First-principles data

## 4H-SiC, Pt-on-Si substitution, 4H structure, defect on Si_h with net charge -1 and 3 unpaired electrons, carrier scattering not included, 1e20 defects per cm³
PBEsol (partly with r²SCAN force constants) + T-matrix and Boltzmann transport results
remark: the same calculation in r2SCAN missed its lab check on dopants that give free carriers; leaves out scattering by the defect's spin or reorientation; from a small supercell, whose images affect the defect strongly
average mass-only phonon-defect scattering rate at 2 THz: 5.1 ns⁻¹
average mass-only phonon-defect scattering rate at 3 THz: 76 ns⁻¹
average mass-only phonon-defect scattering rate at 4 THz: 790 ns⁻¹
average mass-only phonon-defect scattering rate at 6 THz: 110 ns⁻¹
average mass-only phonon-defect scattering rate at 8 THz: 60 ns⁻¹
average mass-only phonon-defect scattering rate at 12 THz: 67 ns⁻¹

## diamond cubic Si [Fd-3m], Bi substitutional, charge +1, defect conc. 1E20 cm-3, w/o free-carrier scattering
PBEsol (partly with r²SCAN force constants) + T-matrix and Boltzmann transport results
remark: the same calculation in r2SCAN missed its lab check on dopants that give free carriers; from a small supercell, whose images affect the defect strongly
average mass-only phonon-defect scattering rate at 1 THz: 2.1 ns⁻¹
average mass-only phonon-defect scattering rate at 1.5 THz: 25 ns⁻¹
average mass-only phonon-defect scattering rate at 2 THz: 510 ns⁻¹
average mass-only phonon-defect scattering rate at 3 THz: 70 ns⁻¹
average mass-only phonon-defect scattering rate at 4 THz: 49 ns⁻¹
average mass-only phonon-defect scattering rate at 6 THz: 61 ns⁻¹

## w-AlN, Ge-on-Al substitution, charge +1, defect conc. 1E20 cm-3, w/o free-carrier scattering
HSE06 (partly with r²SCAN force constants) + T-matrix and Boltzmann transport results
remark: the same calculation in r2SCAN missed its lab check on dopants that give free carriers
average mass-only phonon-defect scattering rate at 2 THz: 0.39 ns⁻¹
average mass-only phonon-defect scattering rate at 3 THz: 2.6 ns⁻¹
average mass-only phonon-defect scattering rate at 4 THz: 13 ns⁻¹
average mass-only phonon-defect scattering rate at 6 THz: 160 ns⁻¹
average mass-only phonon-defect scattering rate at 8 THz: 59 ns⁻¹
average mass-only phonon-defect scattering rate at 12 THz: 55 ns⁻¹

## zinc-blende InP, Re-on-In substitution, defect conc. 1E20/cm³, charge 0
r²SCAN + T-matrix and Boltzmann transport results
remark: this method missed its lab check
average mass-only phonon-defect scattering rate at 0.5 THz: 0.022 ns⁻¹
average mass-only phonon-defect scattering rate at 1 THz: 0.65 ns⁻¹
average mass-only phonon-defect scattering rate at 1.5 THz: 16 ns⁻¹
average mass-only phonon-defect scattering rate at 2 THz: 21 ns⁻¹
average mass-only phonon-defect scattering rate at 3 THz: 12 ns⁻¹

## α-Al2O3, N-on-O substitution, defect charge +5, off-center N resembling an interstitial next to a vacancy, scattering by free carriers excluded, 1e20 defects per cm³
HSE06 (partly with r²SCAN force constants) + T-matrix and Boltzmann transport results
remark: the same calculation in r2SCAN missed its lab check on dopants that give free carriers
average mass-only phonon-defect scattering rate at 2 THz: 0.00038 ns⁻¹
average mass-only phonon-defect scattering rate at 3 THz: 0.0019 ns⁻¹
average mass-only phonon-defect scattering rate at 4 THz: 0.0060 ns⁻¹
average mass-only phonon-defect scattering rate at 6 THz: 0.031 ns⁻¹
average mass-only phonon-defect scattering rate at 8 THz: 0.072 ns⁻¹
average mass-only phonon-defect scattering rate at 12 THz: 2.2 ns⁻¹

## C [Fd-3m], Ag substitutional, charge state 0, 3 unpaired spins, defect concentration 1e20 cm⁻³
HSE06 (partly with r²SCAN force constants) + T-matrix and Boltzmann transport results
remark: the same calculation in r2SCAN missed its lab check; leaves out scattering by the defect's spin or reorientation; from a small supercell, whose images affect the defect strongly
average mass-only phonon-defect scattering rate at 4 THz: 4.3 ns⁻¹
average mass-only phonon-defect scattering rate at 6 THz: 59 ns⁻¹
average mass-only phonon-defect scattering rate at 8 THz: 840 ns⁻¹
average mass-only phonon-defect scattering rate at 12 THz: 130 ns⁻¹
average mass-only phonon-defect scattering rate at 16 THz: 64 ns⁻¹
average mass-only phonon-defect scattering rate at 24 THz: 75 ns⁻¹

## zinc-blende AlAs [F-43m], Zr-on-Al substitution, charge +1, defect conc. 1E20 cm-3, w/o free-carrier scattering
r²SCAN + T-matrix and Boltzmann transport results
remark: this method missed its lab check on dopants that give free carriers
average mass-only phonon-defect scattering rate at 0.5 THz: 0.012 ns⁻¹
average mass-only phonon-defect scattering rate at 1 THz: 0.24 ns⁻¹
average mass-only phonon-defect scattering rate at 1.5 THz: 2.0 ns⁻¹
average mass-only phonon-defect scattering rate at 2 THz: 15 ns⁻¹
average mass-only phonon-defect scattering rate at 3 THz: 37 ns⁻¹
average mass-only phonon-defect scattering rate at 4 THz: 22 ns⁻¹

## zinc-blende GeSi [F-43m], B on Ge's site, ordered model, charge -1, no free-carrier scattering, 1e20 defects/cm³
r²SCAN + T-matrix and Boltzmann transport results
remark: this method missed its lab check on dopants that give free carriers; the real, disordered material conducts heat much less well
average mass-only phonon-defect scattering rate at 0.5 THz: 0.0068 ns⁻¹
average mass-only phonon-defect scattering rate at 1 THz: 0.11 ns⁻¹
average mass-only phonon-defect scattering rate at 1.5 THz: 0.55 ns⁻¹
average mass-only phonon-defect scattering rate at 2 THz: 1.8 ns⁻¹
average mass-only phonon-defect scattering rate at 3 THz: 14 ns⁻¹
average mass-only phonon-defect scattering rate at 4 THz: 58 ns⁻¹

## α-Ge, Mg substitutional, charge -2, defect conc. 1E20 cm-3, w/o free-carrier scattering
r²SCAN + T-matrix and Boltzmann transport results
remark: this method missed its lab check on dopants that give free carriers
average mass-only phonon-defect scattering rate at 0.5 THz: 0.0047 ns⁻¹
average mass-only phonon-defect scattering rate at 1 THz: 0.079 ns⁻¹
average mass-only phonon-defect scattering rate at 1.5 THz: 0.46 ns⁻¹
average mass-only phonon-defect scattering rate at 2 THz: 2.9 ns⁻¹
average mass-only phonon-defect scattering rate at 3 THz: 18 ns⁻¹
average mass-only phonon-defect scattering rate at 4 THz: 21 ns⁻¹

## rock-salt MgO, Pb-on-Mg substitution, defect conc. 1E20/cm³, charge 0
PBEsol (partly with r²SCAN force constants) + T-matrix and Boltzmann transport results
remark: the same calculation in r2SCAN missed its lab check
average mass-only phonon-defect scattering rate at 2 THz: 17 ns⁻¹
average mass-only phonon-defect scattering rate at 3 THz: 710 ns⁻¹
average mass-only phonon-defect scattering rate at 4 THz: 130 ns⁻¹
average mass-only phonon-defect scattering rate at 6 THz: 42 ns⁻¹
average mass-only phonon-defect scattering rate at 8 THz: 25 ns⁻¹
average mass-only phonon-defect scattering rate at 12 THz: 20 ns⁻¹

## zincite (ZnO), Hf-on-Zn substitution, charge +2, defect conc. 1E20 cm-3, w/o free-carrier scattering
r²SCAN + T-matrix and Boltzmann transport results
remark: this method missed its lab check on dopants that give free carriers; the change in the bonds probably reaches beyond the atoms calculated
average mass-only phonon-defect scattering rate at 1.5 THz: 6.5 ns⁻¹
average mass-only phonon-defect scattering rate at 2 THz: 53 ns⁻¹
average mass-only phonon-defect scattering rate at 3 THz: 29 ns⁻¹
average mass-only phonon-defect scattering rate at 4 THz: 25 ns⁻¹

## zinc-blende GaP, Mg-on-Ga substitution, charge -1, defect conc. 1E20 cm-3, w/o free-carrier scattering
PBEsol (partly with r²SCAN force constants) + T-matrix and Boltzmann transport results
remark: the same calculation in r2SCAN missed its lab check on dopants that give free carriers
average mass-only phonon-defect scattering rate at 0.5 THz: 0.0046 ns⁻¹
average mass-only phonon-defect scattering rate at 1 THz: 0.078 ns⁻¹
average mass-only phonon-defect scattering rate at 1.5 THz: 0.45 ns⁻¹
average mass-only phonon-defect scattering rate at 2 THz: 1.8 ns⁻¹
average mass-only phonon-defect scattering rate at 3 THz: 22 ns⁻¹

## zinc-blende InAs [F-43m], Mg-on-In substitution, charge -1, defect conc. 1E20 cm-3, w/o free-carrier scattering
HSE06 (partly with r²SCAN force constants) + T-matrix and Boltzmann transport results
remark: the same calculation in r2SCAN missed its lab check on dopants that give free carriers; the change in the bonds probably reaches beyond the atoms calculated
average mass-only phonon-defect scattering rate at 0.5 THz: 0.033 ns⁻¹
average mass-only phonon-defect scattering rate at 1 THz: 0.65 ns⁻¹
average mass-only phonon-defect scattering rate at 1.5 THz: 6.1 ns⁻¹
average mass-only phonon-defect scattering rate at 2 THz: 39 ns⁻¹

## bixbyite In2O3 [Ia-3], Sn on In's site, S6-symmetric In site, charge +1, no free-carrier scattering, 1e20 defects/cm³
PBEsol (partly with r²SCAN force constants) + T-matrix and Boltzmann transport results
remark: the same calculation in r2SCAN missed its lab check on dopants that give free carriers
average mass-only phonon-defect scattering rate at 0.5 THz: 2e-05 ns⁻¹
average mass-only phonon-defect scattering rate at 1 THz: 0.00033 ns⁻¹
average mass-only phonon-defect scattering rate at 1.5 THz: 0.0019 ns⁻¹
average mass-only phonon-defect scattering rate at 2 THz: 0.0079 ns⁻¹
average mass-only phonon-defect scattering rate at 3 THz: 0.16 ns⁻¹
average mass-only phonon-defect scattering rate at 4 THz: 0.13 ns⁻¹

## beta-Si3N4, P-on-N substitution, defect conc. 1E20/cm3, charge-neutral, N site (Wyckoff 6h), off-center P in the optimized geometry
PBEsol (partly with r²SCAN force constants) + T-matrix and Boltzmann transport results
remark: the same calculation in r2SCAN missed its lab check; this method makes the pure crystal's conductivity far too high
average mass-only phonon-defect scattering rate at 2 THz: 0.064 ns⁻¹
average mass-only phonon-defect scattering rate at 3 THz: 0.53 ns⁻¹
average mass-only phonon-defect scattering rate at 4 THz: 1.4 ns⁻¹
average mass-only phonon-defect scattering rate at 6 THz: 30 ns⁻¹
average mass-only phonon-defect scattering rate at 8 THz: 33 ns⁻¹
average mass-only phonon-defect scattering rate at 12 THz: 23 ns⁻¹

## rutile SnO2, P-on-Sn substitution, charge +1, defect conc. 1E20 cm-3, w/o free-carrier scattering
PBEsol (partly with r²SCAN force constants) + T-matrix and Boltzmann transport results
remark: the same calculation in r2SCAN missed its lab check on dopants that give free carriers
average mass-only phonon-defect scattering rate at 1.5 THz: 0.46 ns⁻¹
average mass-only phonon-defect scattering rate at 2 THz: 1.6 ns⁻¹
average mass-only phonon-defect scattering rate at 3 THz: 10 ns⁻¹
average mass-only phonon-defect scattering rate at 4 THz: 35 ns⁻¹
average mass-only phonon-defect scattering rate at 6 THz: 46 ns⁻¹
average mass-only phonon-defect scattering rate at 8 THz: 64 ns⁻¹